Relaxed structures from a DFT study of Pd on In's site in InP (F-43m)

They can include metastable forms and reference structures, such as a clean host or a free molecule. Learned potentials proposed many of the starting structures, and made any amorphous part.

A periodic cell (In127P128Pd, charge -1, net moment 2 μB), relaxed in HSE06:
256
Lattice="-11.8044 11.8044 11.8044 11.8044 -11.8044 11.8044 11.8044 11.8044 -11.8044" pbc="T T T"
P 13.146 10.46 -10.462
P 10.329 10.329 -7.399
In 5.904 5.904 -5.903
In 8.861 8.861 -5.92
P 7.384 4.43 -4.429
P 13.277 4.439 -4.437
P 4.43 7.385 -4.429
P 10.332 7.384 -4.435
P 7.383 10.332 -4.435
P 4.438 13.278 -4.437
In 5.904 2.957 -2.953
In 11.806 2.959 -2.956
In 2.956 5.905 -2.953
In 8.859 5.909 -2.956
In 14.758 5.905 -2.955
In 5.909 8.86 -2.956
In 11.808 8.858 -2.958
In 2.959 11.807 -2.956
In 8.857 11.808 -2.958
In 5.905 14.758 -2.955
In 17.717 2.943 -2.94
In 2.942 17.718 -2.94
P 7.379 1.478 -1.475
P 13.279 1.481 -1.476
P 10.331 4.432 -1.475
P 16.232 4.428 -1.477
P 4.462 4.463 -1.482
P 1.477 7.38 -1.475
P 7.394 7.395 -1.479
P 13.281 7.381 -1.477
P 4.432 10.332 -1.476
P 10.334 10.334 -1.479
P 1.481 13.279 -1.476
P 7.38 13.281 -1.477
P 4.427 16.232 -1.477
P 1.468 1.47 -1.333
In 5.894 0.005 0.002
In 11.804 0 -0.002
In 2.982 2.983 -0.023
In 8.853 2.955 -0.001
In 14.757 2.955 0.003
In 0.005 5.894 0.002
In 5.923 5.923 0.002
In 11.806 5.907 0.003
In 2.954 8.854 -0.001
In 8.863 8.864 0.004
In 5.907 11.806 0.003
In 2.954 14.757 0.003
P -1.344 1.343 1.342
P 7.377 -1.476 1.474
P 13.278 -1.477 1.476
P 4.431 1.49 1.473
P 10.33 1.478 1.476
P 16.231 1.476 1.474
P 1.489 4.432 1.473
P 7.384 4.433 1.479
P 13.281 4.432 1.481
P 4.432 7.384 1.479
P 10.333 7.384 1.482
P 1.477 10.331 1.476
P 7.383 10.334 1.482
P -1.478 13.279 1.476
P 4.432 13.281 1.48
P 1.476 16.232 1.474
In 5.889 -2.948 2.946
In 17.705 -2.949 2.95
In 2.893 -0.009 2.872
In 8.852 -0.002 2.949
In 14.756 0.003 2.949
In 20.714 0.009 2.872
In -0.009 2.894 2.872
In 5.903 2.949 2.949
In 17.719 2.948 2.946
In -2.948 5.889 2.946
In 2.949 5.904 2.949
In -0.003 8.853 2.949
In 0.002 14.756 2.949
In -2.95 17.705 2.95
In 2.947 17.719 2.946
In 0.008 20.714 2.873
In 11.804 -2.955 2.954
In 11.803 2.955 2.954
In 8.856 5.905 2.957
In 14.756 5.908 2.961
In 5.905 8.857 2.957
In 11.805 8.858 2.966
In -2.956 11.805 2.954
In 2.955 11.804 2.955
In 8.857 11.806 2.966
In 5.908 14.757 2.961
P 7.371 -4.424 4.424
P 13.276 -4.431 4.435
P 4.396 -1.46 4.389
P 10.328 -1.477 4.428
P 16.228 -1.474 4.426
P 1.474 1.475 4.405
P 7.379 1.474 4.426
P 13.28 1.477 4.428
P 19.211 1.461 4.389
P -1.461 4.397 4.389
P 4.427 4.428 4.425
P 10.332 4.431 4.435
P 16.237 4.424 4.424
P -4.424 7.371 4.424
P 1.473 7.38 4.426
P 7.38 7.38 4.432
P 13.283 7.385 4.443
P -1.477 10.329 4.428
P 4.431 10.332 4.435
P 10.332 10.333 4.444
P -4.431 13.277 4.435
P 1.476 13.28 4.428
P 7.385 13.284 4.443
P -1.474 16.229 4.426
P 4.423 16.238 4.424
P 1.46 19.211 4.39
In 5.904 -5.904 5.905
In 11.807 -5.912 5.918
In 8.849 -2.953 5.903
In 2.946 -2.946 5.878
In 14.755 -2.948 5.902
In -0.001 0 5.876
In 5.882 -0.004 5.879
In 11.804 0 5.903
In 17.726 0.005 5.879
In -2.947 2.946 5.878
In 2.943 2.943 5.884
In 8.852 2.948 5.902
In 14.758 2.954 5.903
In -5.905 5.905 5.905
In -0.005 5.882 5.879
In 5.9 5.9 5.902
In 11.801 5.913 5.919
In -2.954 8.85 5.903
In 2.948 8.853 5.902
In 8.852 8.853 5.918
In -5.913 11.807 5.919
In 0 11.805 5.903
In 5.913 11.802 5.919
In -2.949 14.756 5.902
In 2.953 14.759 5.903
In 0.004 17.726 5.88
P 7.378 -7.378 7.384
P 13.278 -7.387 7.397
P 4.42 -4.421 7.367
P 10.325 -4.427 7.381
P 1.473 -1.474 7.365
P 7.365 -1.473 7.367
P 13.279 -1.474 7.38
P -1.474 1.474 7.365
P 4.42 1.472 7.369
P 10.328 1.475 7.38
P -4.421 4.421 7.367
P 1.472 4.421 7.369
P 7.374 4.42 7.376
P 13.283 4.428 7.381
P -7.379 7.379 7.385
P -1.474 7.366 7.367
P 4.42 7.374 7.376
P 10.33 7.388 7.398
P -4.428 10.326 7.382
P 1.474 10.329 7.38
P 7.387 10.331 7.398
P -7.388 13.278 7.397
P -1.475 13.28 7.38
P 4.427 13.283 7.382
In 5.899 -2.953 8.85
In 2.946 -0.004 8.846
In 8.844 -0.002 8.848
In -0.004 2.947 8.846
In 5.895 2.945 8.848
In -2.954 5.899 8.849
In 2.944 5.895 8.848
In -0.003 8.845 8.848
In 11.855 -8.894 8.924
In 8.861 -5.913 8.865
In 11.803 -2.952 8.856
In 11.804 2.953 8.856
In 8.847 5.9 8.851
In 5.899 8.848 8.851
In -5.914 8.862 8.865
In 11.754 8.895 8.926
In -2.953 11.804 8.856
In 2.952 11.805 8.856
In 8.895 11.754 8.926
In -8.896 11.856 8.925
P 10.336 -7.385 10.334
P 7.376 -4.428 10.327
P 4.423 -1.477 10.327
P 10.323 -1.474 10.328
P 1.47 1.47 10.326
P 7.372 1.473 10.329
P -1.477 4.424 10.327
P 4.409 4.41 10.326
P 10.326 4.425 10.329
P 7.342 7.342 10.322
P -4.428 7.377 10.327
P 1.472 7.372 10.329
P 13.271 7.385 10.334
P -7.386 10.337 10.334
P -1.475 10.323 10.328
P 4.424 10.327 10.33
P 7.385 13.272 10.334
P 10.336 10.336 10.473
In 8.914 -8.914 11.817
In 5.918 -5.919 11.808
In 2.954 -2.955 11.809
In 8.849 -2.953 11.807
In 0 0 11.809
In 5.897 -0.002 11.807
In 11.804 0 11.802
In 2.94 2.941 11.808
In -2.955 2.955 11.809
In 8.85 2.951 11.803
In -5.919 5.919 11.808
In -0.002 5.897 11.807
In 5.881 5.881 11.806
In 11.799 5.91 11.807
In 8.821 8.822 11.783
In -8.915 8.914 11.817
In -2.953 8.85 11.807
In 2.95 8.85 11.803
In 5.91 11.799 11.807
P 7.406 -7.406 13.267
P 4.434 -4.435 13.281
P 10.328 -4.427 13.278
P 1.477 -1.477 13.286
P 7.372 -1.477 13.285
P -1.478 1.477 13.286
P 4.42 1.471 13.287
P -4.435 4.435 13.281
P 1.47 4.421 13.287
P 7.371 4.42 13.283
P -7.407 7.406 13.267
P -1.477 7.372 13.285
P 4.42 7.372 13.283
P 10.314 7.372 13.278
P 7.372 10.315 13.278
In 5.896 -2.952 14.766
In 2.946 -0.001 14.771
In -0.002 2.947 14.771
In 5.899 2.947 14.761
In -2.953 5.897 14.766
In 2.947 5.899 14.761
P 4.419 -1.479 16.247
P 1.471 1.472 16.249
P -1.48 4.419 16.247
P 4.424 4.424 16.237
P 7.376 7.376 16.229
In 2.932 -2.932 17.746
In 0 0 17.745
In -2.933 2.933 17.745
In 2.951 2.952 17.723
P 1.464 -1.464 19.236
P -1.465 1.465 19.236
Pd 0 0 23.471

A periodic cell (In127P128Pd, charge +1, net moment 2 μB), relaxed in DD-r2SCAN (10.3% exact exchange):
256
Lattice="-11.784 11.784 11.784 11.784 -11.784 11.784 11.784 11.784 -11.784" pbc="T T T"
P 10.389 13.09 -10.388
In 11.775 8.907 -8.868
In 8.828 11.764 -8.828
P 7.361 7.369 -7.362
P 13.251 7.41 -7.395
P 7.366 13.256 -7.366
P 10.305 10.317 -7.347
In 5.889 5.889 -5.889
In 11.78 5.918 -5.91
In 8.829 8.834 -5.878
In 5.888 11.778 -5.888
In 8.839 14.724 -5.888
P 7.364 4.418 -4.418
P 13.254 4.437 -4.435
P 4.411 7.352 -4.411
P 10.31 7.368 -4.414
P 7.357 10.309 -4.41
P 4.417 13.261 -4.418
P 10.308 13.257 -4.408
In 11.784 2.955 -2.957
In 2.938 5.874 -2.939
In 8.836 5.889 -2.943
In 14.727 5.895 -2.948
In 5.883 8.83 -2.94
In 11.783 8.84 -2.938
In 2.944 11.784 -2.944
In 8.83 11.784 -2.937
In 5.886 14.737 -2.943
In 2.941 17.697 -2.942
P 4.389 4.375 -1.467
P 10.313 4.419 -1.475
P 16.198 4.417 -1.473
P 7.349 7.348 -1.47
P 1.47 7.353 -1.47
P 13.258 7.365 -1.47
P 4.413 10.308 -1.471
P 10.304 10.308 -1.468
P 1.472 13.26 -1.472
P 7.356 13.262 -1.469
P 4.41 16.217 -1.472
P 1.464 19.185 -1.465
Pd -0.001 0 0
In 5.911 0 0
In 11.784 0 0
In 17.657 0 0
In 2.916 2.878 0.009
In 8.846 2.945 0.001
In 14.721 2.945 -0.001
In 20.653 2.877 -0.009
In 0 5.876 0
In 5.873 5.867 0.003
In 11.784 5.892 0
In 17.695 5.866 -0.003
In 2.941 8.832 0
In 8.826 8.829 0
In 0 11.784 0
In 5.884 11.784 0
In 2.941 14.737 0
In 8.826 14.739 0
In -0.001 17.693 0
P 1.395 -1.306 1.398
P 7.375 -1.472 1.476
P 13.251 -1.476 1.48
P 19.131 -1.467 1.479
P 4.436 1.467 1.479
P 10.316 1.476 1.48
P 16.192 1.473 1.476
P 1.465 4.384 1.465
P 7.37 4.417 1.473
P 13.254 4.42 1.475
P 19.18 4.374 1.467
P -1.471 7.353 1.47
P 4.41 7.351 1.472
P 10.309 7.365 1.47
P 1.472 10.308 1.473
P 7.356 10.307 1.47
P -1.473 13.26 1.473
P 4.413 13.261 1.471
P 10.303 13.26 1.468
P 1.469 16.216 1.47
P -1.466 19.185 1.465
In 5.896 -2.939 2.945
In 0.009 2.877 2.916
In 17.672 2.94 2.945
In -2.939 5.873 2.939
In 2.942 5.872 2.942
In 8.84 5.895 2.948
In 14.732 5.889 2.944
In 0 8.832 2.942
In 5.886 8.832 2.943
In 11.784 8.84 2.938
In -2.945 11.784 2.944
In 2.944 11.785 2.944
In 8.831 11.784 2.937
In -0.001 14.737 2.942
In 5.883 14.739 2.94
In -2.943 17.697 2.942
In 2.938 17.695 2.939
In 11.784 -2.955 2.958
In 17.662 -2.95 2.955
In 2.956 0.02 2.957
In 8.846 0 2.953
In 14.721 0 2.953
In 5.905 2.951 2.955
In 11.783 2.955 2.958
P 7.363 -4.417 4.419
P 13.254 -4.437 4.435
P 4.418 -1.472 4.419
P 10.314 -1.477 4.428
P 16.194 -1.475 4.426
P 1.478 1.467 4.437
P 7.373 1.475 4.426
P 13.253 1.478 4.428
P -1.468 4.374 4.389
P 4.422 4.416 4.423
P 10.314 4.437 4.435
P 16.204 4.417 4.419
P -4.412 7.351 4.412
P 1.471 7.351 4.411
P 7.365 7.367 4.42
P 13.257 7.368 4.414
P -1.472 10.308 4.414
P 4.417 10.307 4.418
P 10.308 10.312 4.408
P -4.418 13.261 4.418
P 1.47 13.261 4.414
P 7.357 13.259 4.41
P -1.472 16.217 4.411
P 4.411 16.217 4.412
In 5.889 -5.889 5.889
In 8.84 -2.952 5.897
In 14.724 -2.954 5.901
In 2.944 -2.94 5.896
In 0 0 5.911
In 5.896 0.006 5.896
In 11.784 0 5.9
In 2.954 2.951 5.906
In 8.844 2.954 5.901
In 14.727 2.952 5.897
In -5.889 5.889 5.889
In 0.003 5.866 5.873
In 5.895 5.895 5.895
In 11.787 5.918 5.911
In -2.941 8.83 5.883
In 2.943 8.832 5.887
In 8.839 8.844 5.888
In -5.889 11.779 5.888
In -0.001 11.784 5.885
In 5.887 11.79 5.888
In -2.944 14.736 5.887
In 2.94 14.738 5.883
In 8.829 14.735 5.879
P -1.471 7.347 7.349
P 10.305 13.251 7.348
P 4.418 -4.417 7.364
P 10.312 -4.433 7.373
P 1.476 -1.472 7.376
P 7.366 -1.477 7.367
P 13.255 -1.476 7.371
P 4.426 1.475 7.374
P 10.313 1.477 7.371
P -4.419 4.418 7.364
P 1.473 4.417 7.37
P 7.372 4.433 7.373
P 13.256 4.433 7.373
P -7.362 7.369 7.362
P 4.419 7.367 7.366
P 10.316 7.41 7.395
P -4.411 10.309 7.358
P 1.469 10.307 7.356
P 7.365 10.312 7.365
P -7.366 13.257 7.366
P -1.47 13.261 7.356
P 4.41 13.259 7.358
P 7.361 16.2 7.362
In 8.841 -5.912 8.842
In 5.897 -2.952 8.841
In 11.783 -2.952 8.843
In 2.953 0 8.847
In 8.839 0.001 8.84
In 0 2.945 8.846
In 5.9 2.954 8.844
In 11.784 2.953 8.843
In -2.944 5.889 8.836
In 2.947 5.895 8.841
In 8.845 5.911 8.845
In -5.88 8.834 8.83
In -0.001 8.829 8.826
In 5.887 8.844 8.839
In -8.829 11.765 8.828
In -2.938 11.784 8.831
In 2.937 11.784 8.831
In 8.827 11.804 8.827
In -5.888 14.724 8.839
In 5.878 14.735 8.829
In 11.791 8.907 8.868
P 10.319 -7.4 10.319
P 7.373 -4.433 10.312
P 4.427 -1.477 10.315
P 10.311 -1.476 10.312
P 1.479 1.476 10.316
P 7.37 1.477 10.313
P -1.475 4.42 10.314
P 4.434 4.437 10.314
P 10.314 4.432 10.314
P -4.415 7.368 10.311
P 1.47 7.365 10.309
P 7.394 7.41 10.317
P -7.348 10.318 10.306
P -1.468 10.308 10.304
P 4.408 10.312 10.308
P -4.409 13.257 10.308
P 1.467 13.26 10.304
P 7.347 13.251 10.305
P 10.386 10.477 10.388
P -10.388 13.092 10.388
In 2.957 -2.955 11.784
In 8.842 -2.952 11.784
In 0 0 11.784
In 5.899 0 11.784
In 2.957 2.955 11.784
In 8.842 2.953 11.784
In -5.912 5.918 11.781
In 0 5.892 11.784
In 5.91 5.918 11.787
In -2.938 8.84 11.783
In 2.937 8.84 11.785
In -8.869 8.908 11.776
In 8.867 8.906 11.792
P 4.435 -4.437 13.254
P 1.48 -1.476 13.252
P 7.37 -1.476 13.255
P 4.427 1.477 13.254
P -4.436 4.437 13.254
P 1.474 4.42 13.254
P 7.373 4.433 13.256
P -7.397 7.411 13.251
P -1.471 7.365 13.259
P 4.414 7.368 13.257
In 5.9 -2.954 14.724
In 2.953 0 14.721
In -0.001 2.945 14.722
In 5.897 2.952 14.727
In -2.948 5.895 14.727
In 2.943 5.889 14.732
P 4.426 -1.475 16.195
P 1.475 1.473 16.192
P -1.474 4.417 16.198
P 4.418 4.418 16.204
In 2.954 -2.95 17.663
In -0.001 0 17.657
In 2.944 2.94 17.672
In -0.004 5.867 17.695
P 1.478 -1.466 19.132
P 1.467 4.375 19.179
In -0.009 2.878 20.652

A periodic cell (In127P128Pd, net moment 3 μB), relaxed in DD-r2SCAN (10.3% exact exchange):
256
Lattice="-11.784 11.784 11.784 11.784 -11.784 11.784 11.784 11.784 -11.784" pbc="T T T"
In 11.786 8.873 -8.873
In 8.873 11.787 -8.873
P 7.364 7.365 -7.364
P 13.251 7.385 -7.385
P 10.312 10.313 -7.37
P 7.385 13.251 -7.385
In 5.891 5.891 -5.891
In 11.783 5.904 -5.904
In 8.839 8.84 -5.896
In 5.904 11.783 -5.904
P 7.36 4.416 -4.416
P 13.255 4.427 -4.427
P 4.416 7.361 -4.416
P 10.309 7.366 -4.42
P 7.366 10.31 -4.42
P 4.426 13.256 -4.427
In 11.784 2.951 -2.95
In 2.95 11.785 -2.95
In 5.885 2.943 -2.943
In 17.68 2.944 -2.944
In 2.942 5.886 -2.943
In 8.836 5.891 -2.947
In 14.73 5.893 -2.948
In 5.891 8.836 -2.947
In 11.784 8.838 -2.946
In 8.838 11.784 -2.946
In 5.892 14.731 -2.948
In 2.944 17.68 -2.944
P 7.364 1.472 -1.472
P 13.255 1.475 -1.475
P 19.153 1.471 -1.471
P 4.398 4.399 -1.467
P 10.31 4.42 -1.474
P 16.204 4.418 -1.474
P 1.472 7.365 -1.472
P 7.356 7.357 -1.472
P 13.257 7.364 -1.473
P 4.419 10.311 -1.474
P 10.308 10.309 -1.472
P 1.474 13.256 -1.475
P 7.364 13.258 -1.473
P 4.417 16.204 -1.474
P 1.471 19.154 -1.471
P 1.381 1.382 -1.382
Pd -0.001 0 0
In 5.888 0 0
In 11.783 0 0
In 17.679 0 0
In 2.91 2.911 -0.003
In 8.837 2.946 0
In 14.73 2.946 0.001
In -0.001 5.889 0
In 5.879 5.88 0.001
In 11.783 5.892 0
In 2.945 8.838 0
In 8.833 8.833 0
In -0.001 11.784 0
In 5.891 11.784 0
In 2.945 14.73 0.001
In -0.001 17.679 0
P 1.381 -1.382 1.382
P -1.382 1.382 1.382
P 7.364 -1.472 1.473
P 13.255 -1.475 1.475
P 19.153 -1.471 1.471
P 4.414 1.471 1.471
P 10.311 1.475 1.475
P 16.203 1.472 1.473
P 1.471 4.414 1.471
P 7.363 4.418 1.474
P 13.256 4.42 1.474
P -1.473 7.365 1.473
P 4.417 7.364 1.474
P 10.31 7.364 1.473
P 1.474 10.312 1.475
P 7.364 10.31 1.473
P -1.476 13.256 1.475
P 4.419 13.257 1.474
P 1.472 16.203 1.473
P -1.472 19.154 1.471
In 5.885 -2.943 2.943
In 17.68 -2.944 2.944
In 2.91 -0.003 2.911
In 8.837 0 2.946
In 14.73 0 2.946
In -0.003 2.911 2.911
In 5.887 2.944 2.945
In 17.682 2.943 2.943
In -2.944 5.886 2.943
In 2.944 5.888 2.945
In 8.837 5.893 2.948
In 14.731 5.891 2.947
In -0.001 8.838 2.946
In 5.892 8.837 2.948
In 11.783 8.838 2.946
In 8.838 11.784 2.946
In 0 14.73 2.946
In 5.891 14.732 2.947
In -2.945 17.68 2.944
In 2.942 17.682 2.943
In 11.784 -2.951 2.951
In 11.783 2.951 2.951
In -2.951 11.785 2.951
In 2.95 11.783 2.951
P 7.36 -4.416 4.417
P 13.255 -4.427 4.427
P 4.398 -1.467 4.399
P 10.31 -1.474 4.42
P 16.204 -1.474 4.418
P 1.471 1.471 4.414
P 7.363 1.474 4.418
P 13.256 1.474 4.42
P -1.468 4.399 4.399
P 4.419 4.419 4.42
P 10.312 4.427 4.427
P 16.207 4.416 4.417
P -4.417 7.361 4.417
P 1.473 7.364 4.418
P 7.367 7.368 4.424
P 13.257 7.366 4.42
P -1.474 10.311 4.42
P 4.426 10.312 4.427
P 10.311 10.312 4.42
P -4.428 13.256 4.427
P 1.473 13.257 4.42
P 7.366 13.258 4.42
P -1.475 16.204 4.418
P 4.416 16.207 4.417
In 5.891 -5.891 5.891
In 11.783 -5.904 5.904
In 2.942 -2.943 5.886
In 8.836 -2.947 5.892
In 14.73 -2.948 5.893
In -0.001 0 5.889
In 5.879 0.001 5.88
In 11.783 0 5.892
In -2.944 2.943 5.886
In 2.944 2.944 5.888
In 8.837 2.948 5.893
In 14.731 2.947 5.891
In -5.892 5.891 5.891
In 0 5.88 5.88
In 5.892 5.893 5.893
In 11.784 5.904 5.904
In -2.947 8.836 5.892
In 2.947 8.837 5.893
In 8.84 8.841 5.899
In -5.905 11.783 5.904
In -0.001 11.784 5.892
In 5.904 11.785 5.904
In -2.948 14.731 5.893
In 2.946 14.732 5.891
P 7.364 -7.365 7.365
P 13.251 -7.385 7.386
P 4.416 -4.416 7.361
P 10.309 -4.42 7.367
P 1.472 -1.472 7.365
P 7.356 -1.472 7.357
P 13.257 -1.473 7.365
P -1.473 1.472 7.365
P 4.417 1.474 7.364
P 10.31 1.473 7.365
P -4.417 4.416 7.361
P 1.473 4.418 7.364
P 7.367 4.423 7.368
P 13.257 4.42 7.367
P -7.365 7.365 7.365
P -1.472 7.357 7.357
P 4.423 7.368 7.368
P 10.316 7.385 7.386
P -4.421 10.31 7.367
P 1.472 10.31 7.365
P 7.385 10.317 7.386
P -7.386 13.251 7.386
P -1.474 13.258 7.365
P 4.42 13.258 7.366
In 8.839 -5.896 8.84
In 5.891 -2.947 8.837
In 11.784 -2.946 8.839
In 2.945 0 8.838
In 8.833 -0.001 8.834
In -0.001 2.946 8.838
In 5.892 2.948 8.837
In 11.783 2.946 8.839
In -2.947 5.891 8.837
In 2.947 5.893 8.837
In 8.84 5.898 8.841
In -5.897 8.84 8.84
In -0.001 8.833 8.834
In 5.898 8.841 8.841
In -2.947 11.784 8.839
In 2.946 11.784 8.839
In 11.786 -8.873 8.874
In 11.781 8.873 8.874
In -8.874 11.787 8.873
In 8.873 11.781 8.874
P 10.312 -7.37 10.313
P 7.366 -4.42 10.31
P 4.419 -1.474 10.311
P 10.308 -1.472 10.309
P 1.474 1.475 10.312
P 7.364 1.473 10.31
P -1.474 4.42 10.311
P 4.426 4.427 10.312
P 10.311 4.419 10.312
P -4.421 7.366 10.31
P 1.472 7.364 10.31
P 7.385 7.385 10.317
P -7.37 10.313 10.313
P -1.473 10.309 10.309
P 4.419 10.312 10.312
P 10.402 10.402 10.402
In 8.873 -8.873 11.787
In 5.904 -5.904 11.783
In 2.95 -2.951 11.785
In 8.838 -2.946 11.785
In -0.001 0 11.784
In 5.891 0 11.784
In 8.838 2.946 11.784
In -2.951 2.951 11.785
In 2.95 2.951 11.784
In -5.905 5.904 11.783
In -0.001 5.892 11.784
In 5.904 5.904 11.785
In -2.947 8.838 11.785
In 2.946 8.838 11.784
In -8.874 8.873 11.787
In 8.873 8.873 11.781
P 7.385 -7.385 13.252
P 4.426 -4.427 13.256
P 1.474 -1.475 13.256
P 7.364 -1.473 13.258
P -1.476 1.475 13.256
P 4.419 1.474 13.257
P -4.428 4.427 13.256
P 1.473 4.42 13.257
P 7.366 4.42 13.258
P -7.386 7.385 13.252
P -1.474 7.364 13.258
P 4.42 7.366 13.258
In 5.892 -2.948 14.731
In 2.945 0 14.73
In 0 2.946 14.73
In 5.891 2.947 14.732
In -2.948 5.893 14.731
In 2.946 5.891 14.732
P 4.417 -1.474 16.204
P 1.472 1.472 16.204
P -1.475 4.418 16.205
P 4.416 4.416 16.208
In 2.944 -2.944 17.681
In -0.001 0 17.679
In -2.945 2.944 17.681
In 2.942 2.943 17.683
P 1.471 -1.471 19.154
P -1.472 1.471 19.154
